Simulation summary

r²SCAN run on Ti2CN in I41/amd, O trapped at a vacancy of C, O next to 6 Ti, one N atom moved from its own site to a site of C (remark: not checked against measurements; the lowest interstitial has a host atom off its site, which may take a high barrier to reach; in the undisturbed crystal it would dissolve less, bind to vacancies much more strongly and perhaps move faster; the lone vacancy reconstructs, with one N atom moved from its own site to a site of C) finished: binding energy of interstitial O to the vacancy (positive if they attract, without zero-point energy) = 5.65 eV, binding energy of interstitial O to the vacancy (positive if they attract, with zero-point energy) = 5.65 eV